DFT results

| Formula | Symmetry | System | Method | Remark | Result |
|---|---|---|---|---|---|
| FeB-type HfSi | - | - | DFT (PBEsol) | - | N(E) within ~0.4 eV of EF 0.274 states/eV per atom |
| rhombohedral HfTaC₂ | R3̄m | neutral Ta vacancy, 28-atom host supercell | DFT (PBEsol) | - | N(E) within ~0.4 eV of EF 0.239 states/eV per atom |
| trigonal GaAs | P3̄m1 | Si on the Ga site, 1-in-18 replacement | DFT (r2SCAN) | - | N(E) within ~0.4 eV of EF 0.422 states/eV per atom |
| orthorhombic HfTa₃WC₅ | Imm2 | - | DFT (PBEsol) | - | N(E) within ~0.4 eV of EF 0.326 states/eV per atom |
| BaZn2P2 | I4/mmm | - | r²SCAN+D3(BJ) | doubtful: the average over energy may be far from the value at the Fermi level itself, and can even change the other way | N(E) within ~0.4 eV of EF 0.042 states/eV per atom |
| Co | Fm-3m | Al substituting for Co, 1 in 27 | RPBE | - | N(E) within ~0.4 eV of EF 1.090 states/eV per atom; spin polarization around the Fermi energy -59.83 %; net spin magnetic moment per cell 39.99 Bohr magnetons; largest local magnetic moment (spin contribution) 1.639 Bohr magnetons |
| HfZrN2 | P-6m2 | C substituting for N (next to 6 Hf), 5.56% C | DFT (PBE) | - | N(E) within ~0.4 eV of EF 0.263 states/eV per atom |
| ZnSiS₃ | - | isolated sheet | rSCAN | - | N(E) within ~0.4 eV of EF 0.228 states/eV per atom |
| dhcp Al | - | - | DFT (LDA) | - | N(E) within ~0.4 eV of EF 0.409 states/eV per atom |
| orthorhombic PtPdGeSi | Pmn2₁ | - | DFT (r2SCAN) | - | N(E) within ~0.4 eV of EF 0.254 states/eV per atom |
| C15 ZrV₂ | - | neutral interstitial H atom, 24-atom host supercell | rSCAN | doubtful | N(E) within ~0.4 eV of EF 1.612 states/eV per atom |
| monoclinic V₂Mo₈Ge₃Si₃ | C2 | neutral Ge antisite on the Si site (next to 2 Ge and 8 Mo), 32-atom host supercell | DFT (r2SCAN) | - | N(E) within ~0.4 eV of EF 0.576 states/eV per atom |
| NbW2MoS8 | Pmm2 | neutral S-on-W antisite (site 1 of 2), 24-atom cell | r²SCAN+D3(BJ) | - | N(E) within ~0.4 eV of EF 0.147 states/eV per atom |
| orthorhombic Ti₄CN | Cmmm | - | DFT (r2SCAN) | - | N(E) within ~0.4 eV of EF 0.499 states/eV per atom |
| anti-ThCr2Si2-type La₂BiO₂ | - | - | DFT (r2SCAN) | - | N(E) within ~0.4 eV of EF 0.162 states/eV per atom |
| tetragonal RuO₂ | P4₂/mnm | - | DFT (LDA) | - | N(E) within ~0.4 eV of EF 0.639 states/eV per atom |